We ran r2SCAN+rVV10 on Br₅O₃Rb₁₂ (P6̄2m, No. 189) and found that its magnetic moment is 0.00 Bohr magnetons per atom.
We ran DFT-r2SCAN on HfN₄Sc₄ (C2/m, No. 12) and found that its bulk modulus K is 180 GPa.
We ran DFT-r2SCAN on KZn4Sb3O12 (R3) and found that its ε_inf is 3.74, its lowest optical phonon frequency ω_opt(Γ) is 76 cm^-1 and its maximum zone-center phonon frequency with LO-TO splitting is 722 cm^-1.
When the (10-12) surface of Mn3Pt (P63/mmc) is calculated with DFT-r2SCAN, the work function Φ is 3.93 eV.
We ran DFT-r2SCAN on Ho₂Rh₃Si₅(211) (Ibam, No. 72) and found that its work function Φ is 4.18 eV.
When Chevrel-phase Mo₆S₈Sm(101̄1) is calculated with DFT-r2SCAN (remark: perhaps lowered by a distortion), the surface energy is 0.70 J m-2.
We ran DFT-r2SCAN on Ag₅Al₄ (Cmcm, No. 63) and found that its bulk modulus K is 105 GPa.
We ran DFT-r2SCAN on SbSe₃Y (P2₁/m, No. 11) and found that its bulk modulus K is 22 GPa.
When Nd2Hg7 (P-3m1) is calculated with DFT-r2SCAN, the density ρ is 12.76 g/cm³, the ΔE vs. competing phases is 41 meV/atom and the electronic DOS g(E_F) is 0.29 per eV per atom.
We ran HSE06+D3 on CdGeIn₂P₄ (I4̄2m, No. 121) and found that its magnetic moment is 0.00 Bohr magnetons per atom.
We ran DFT-r2SCAN on LaO₈Rb₄Sb₃ (P3m1, No. 156) (ISPIN = 1) and found that its heat of formation is -1.99 eV atom⁻¹.
When tetragonal lead titanate is calculated with DFT-r2SCAN, the calculated E_g^dir is 3.15 eV.